Simulation summary

- gaseous SiMe3(OPh), name: trimethyl(phenoxy)silane: binary-encounter-Bethe (BEB) theory on Hartree-Fock orbitals with an ωB97M-V threshold (remark: not checked against measurements) total electron-impact ionization cross section at 10 eV 0.424 Å², total electron-impact ionization cross section at 12 eV 1.22 Å², total electron-impact ionization cross section at 15 eV 3.12 Å², total electron-impact ionization cross section at 20 eV 8.37 Å², total electron-impact ionization cross section at 30 eV 16.4 Å², total electron-impact ionization cross section at 50 eV 23.3 Å²
- diamond cubic elemental silicon (Fd-3m), Ge_{Si}-Fe_{i} complex, charge +1, spin 3/2, about Cs symmetry, nucleus: Si with 4 Si at 2.33 to 2.35 Å, 4.8 Å from the atom with the most spin: DD-PBE0 on HSE06 geometries local spin population from Voronoi analysis 0.029 electrons
- clean Co(0001), surface Co atom (bonded to 9 Co, and to S of the adsorbate; 0.1 Å above the adsorbate-free surface's top heavy atom; one of 2 alike) beside the adsorbed product of the step EtSH → SEt* + H* (EtSH dissociates at a bond to H), coverage 1.19 per nm²: r2SCAN ΔSCF on r2SCAN+rVV10 geometries (remark: its lab check passed, but had no case like this; its calibration, in a metal, may not carry over; the product may have lower forms; about the mean of a spin-split line) BE(Co 2p3/2) relative to the Fermi edge with single-line experimental calibration 778.31 eV
- gaseous GeBrI2, name: bromodiiodogermyl radical: r2SCAN-D4//ωB97X-D3(BJ) (remark: not checked against measurements) vertical IP 8.47 eV, adiabatic ionization energy (AIE) 7.83 eV, adiabatic electron affinity (AEA) 3.66 eV
- amorphous SiO2 with 4.1 OH per nm², reaction O-H* + AlMe2(OiPr) → O-AlMe2* + iPrOH (AlMe2(OiPr) = isopropoxodimethylaluminium) at a full inhibitor layer of bis(dimethylamino)dimethylsilane (bound by SiMe2(NMe2)2 + H* → SiC4H12N* + C2H7N; 2.1 per nm²), 1.45 nm² cell, gas at 10 Pa: transition-state theory on optB88-vdW//r2SCAN+rVV10 (remark: not checked against measurements; from a constrained structure, not a true saddle; one patch of a glass that a learned potential made; the slab has a lower form; the top may be a constrained point on the way into the layer; with estimated vibrations) base-10 logarithm of the per-site net rate in s⁻¹ at 150 °C, assuming no competing reactions 4.3, base-10 logarithm of the per-site net rate in s⁻¹ at 250 °C, assuming no competing reactions 3.6, base-10 logarithm of the per-site net rate in s⁻¹ at 350 °C, assuming no competing reactions 2.6
- vanadium metal (Im-3m), slip on (110) with slip vector [001]: LDA on r2SCAN geometries (remark: not checked against measurements) γ_usf with in-plane atomic positions held fixed and relaxation along the plane normal 1401 mJ/m²
- Ta on W's site beside O on Se's site in free-standing monolayer 2H-WSe2: rev-vdW-DF2 (remark: not checked against measurements) complex binding energy (energy released on pairing) for neutral defects 0.22 eV
- N on O's site in amorphous InGaZnO4, at an O site originally bonded to Ga at 1.86 Å, In at 2.17 Å, Zn at 2.18 Å, Zn at 2.19 Å, Fermi level at the conduction band minimum, against ½N2 and ½O2: DFT-HSE06 (remark: a learned potential made the glass; not checked against measurements, and a related check on crystals missed; a single hole may be bound too weakly; one site in one model) defect formation energy E^f[X^q] for q = 0 4.45 eV
- gallium(III) arsenide (F-43m), PKA on the As sublattice, bonded to 4 Ga, 144-atom cell at 0 K, kicked along [0.32 -0.48 1], 26° from pointing at a bonded neighbour, on a line that passes 1.1 Å from the Ga atom 2.2 Å ahead, one trajectory after a recoil of 17.2 eV: DFT-r2SCAN (remark: not checked against measurements) total formation energy of the relaxed residual defects 5.30 eV
- ALD surface step RhCl(CO)2* + Si* → Rh(CO)2* + SiCl* on Rh(111) with 9.9 nm⁻² of preadsorbed Si, 1.01 nm² cell: harmonic transition-state theory on r2SCAN+rVV10//rev-vdW-DF2 (remark: the same calculation in rev-vdW-DF2 missed its lab check on clean surfaces' barriers; a pose with a barely broken bond is lower; an adsorbed state may be short-lived; it may split as it lands; the surface itself rearranges; the path may rise further; only an estimate, as no saddle converged; the slab's lower magnetic state isn't used; may be too fast, as any rise to the separated fragments isn't counted) lg(k_f/s⁻¹) at 200 °C, site-normalised, unit coverages 11.3, lg(k_f/s⁻¹) at 300 °C, site-normalised, unit coverages 11.8, lg(k_f/s⁻¹) at 400 °C, site-normalised, unit coverages 12.2
- hydrogen-terminated Si0.5Ge0.5 (100)-(2×1) with singly capped dimer atoms, modified by adding 4.9 × 10¹⁴ cm⁻² of HCl, recoil ejection of Cl from the surface, kick along the outward normal to the Cl atom, which has 1 Cl-Si bond to the surface and is outermost, 1.22 nm² cell at 0 K: RPBE on r2SCAN geometries (remark: not checked against measurements) vertical dissociation energy for removing a neutral chlorine atom at fixed geometry 4.16 eV
- RhSi(011) surface process RhCl3* + SiCl3* → RhCl2* + SiCl4* (terminating layer Si, MnP-type crystal, axis order b < a < c): RPBE//rev-vdW-DF2 (remark: further bonds break past the saddle) E_TS − E_IS, with the reactants adsorbed separately as the initial state 1.19 eV
- one Ga atom on free-standing monolayer 1T-SnS2 with one S vacancy in the upper face: HSE06+rVV10 on r2SCAN+rVV10 geometries (remark: not checked against measurements) energy barrier for passing through the monolayer from its lowest-energy site 1.58 eV
- Si–C cleavage reaction Si(OH)3–CH3 + H2O in aqueous solution (ethylenediamine-assisted, cluster model of low-k OSG), 3 further explicit waters, etchant at 1 mol/L, associative path: LC-ωPBE-D3(BJ)/SMD//B3LYP-D4 (remark: this method missed its lab check) G(reactant complex) − G(separated reactants) at 25 °C 9.6 kJ mol⁻¹, G_rel of the Si–O bond-forming, H-transfer transition state TS1 (25 °C, zero at separated reactants) 62.2 kJ mol⁻¹, ΔG_IM relative to the sum of the isolated reactants (adduct intermediate, T = 25 °C) 56.5 kJ mol⁻¹, Gibbs energy at 25 °C of the second transition state, where the Si–C bond is cleaved and hydrogen is transferred, referenced to infinitely separated reactants 165.8 kJ mol⁻¹, Gibbs free energy change from the separated reactants to the product complex at 25 °C -86.8 kJ mol⁻¹
- ReS + S⁺ + 2e⁻ channel in the electron ionization of gas-phase ReS2: ωB97M-V//ωB97X-D3(BJ) (remark: not checked against measurements; a ground state's spin is unsure) thermochemical reaction threshold ΔE(0 K) 15.38 eV
- Cu(100) with 8.9 F per nm² on its terrace, etch step *CuF + *F → CuF2(g) (the Cu is an adatom, and takes F from the terrace), 1.01 nm² cell: r2SCAN+rVV10 (remark: the saddle may be that of another motion) copper-fluorine distance in the transition-state geometry, for the bond that forms 3.02 Å, Cu–F distance at the saddle point, shorter of two bonds broken by the reaction 2.01 Å, Cu–F distance at the saddle point, longer of two bonds broken by the reaction 2.66 Å, ω_imag at the TS, lower bound on its absolute value 57 cm-1